DFT results

an N dangling bond (backed by two Si) with added H near the interface of Si3N4 on Si(001), 0.1 Å into the Si from interface 2
functional: HSE06
remark: one site in one model; a lower structure may be missing; this method missed its lab check
E_bind of H (isolated-atom reference, positive = stable against loss of the atom), same charge 0 with and without the atom: 4.21 eV
dissociation energy to release a free H atom with the Fermi level at the VBM of Si (positive if bound): 4.21 eV
dissociation energy to release a free H atom with the Fermi level at midgap of Si (positive if bound): 3.75 eV
H detachment energy to a free atom (electron chemical potential at the Si conduction band bottom, positive if bound): 3.19 eV

HfZrO4 (P21), Cr on Hf's site, an ordered alloy
functional: r²SCAN
nearest-neighbour distance dNN of Cr (neighbour: O), charge +2: 1.64 angstrom
distance of the Cr atom from the lattice site, charge +2: 0.25 angstrom
nearest-neighbour distance dNN of Cr (neighbour: O), charge -1: 1.96 angstrom
distance of the Cr atom from the lattice site, charge -1: 0.29 angstrom
nearest-neighbour distance dNN of Cr (neighbour: O), charge -2: 2.02 angstrom
distance of the Cr atom from the lattice site, charge -2: 0.21 angstrom

N on Si's site near the interface of HfO2/SiO2 on Si0.75Ge0.25(001) strained to Si, depth 2.7 Å in Si0.75Ge0.25 from interface 1, upper Si0.75Ge0.25(001)/SiO2 interface
functional: TASK
remark: one site in one model; the same calculation in HSE06 missed its lab check
(0/-1) charge transition level above the VBM of Si0.75Ge0.25: 0.45 eV

wurtzite BeO (P63mc), Si on Be's site, charge +2, no free-carrier scattering, 1e20 defects/cm³
functional: PBEsol (partly with r²SCAN force constants) + T-matrix and Boltzmann transport
remark: the same calculation in r2SCAN missed its lab check on dopants that give free carriers; the defect's scattering is probably a little low; the force constants are rough
in-plane (⊥ c) lattice thermal conductivity at 300 K: 206 W/mK
phonon thermal conductivity parallel to the c-axis at T = 300 K: 201 W/mK